DFT results

We ran HSE06 on cobalt incorporated on the indium sublattice (CoIn) in bixbyite In2O3 (Ia-3) (charge -1, spin 3/2, on the In site with 6 O at a mean 2.19 Å, about C2 symmetry, nucleus: In with 6 O at 2.15 to 2.21 Å, 3.33 Å from the atom with the most spin, mean of 2 alike) and found that its NQCC of ¹¹⁵In is 150 MHz, its EFG asymmetry parameter η is 0.12, its N↑ − N↓ in the atom's Voronoi cell is 0.000 electrons and its s-projected spin magnetization within the atom's PAW sphere is -0.001 electrons.